DFT results

adsorbate-free W(110), surface W atom (bonded to 10 W, and to C and S of the adsorbate; 0.1 Å above the adsorbate-free surface's top heavy atom) beside reacted thiophene (split into C4H4 (on W) and S (on W)), coverage 0.88 per nm²
functional: r2SCAN on r2SCAN+rVV10 geometries
remark: other products may be lower
Bader charge of W (ground state): 0.52 e
Bader charge of W (with the core hole, counting its charge): -0.07 e

2H-tungsten diselenide in P63/mmc, substitutional O on the Se site paired with substitutional Cl on the Se site, 2H polytype, at the measured lattice, charge +1, atom: W with 1 O at 2.06 Å, 1 Cl at 2.49 Å and 4 Se at 2.52 Å, 2.1 Å from the defect
functional: DFT (r2SCAN)
Bader charge of W (ground state): 1.32 e
change in the Bader charge of W (from the perfect crystal): 0.22 e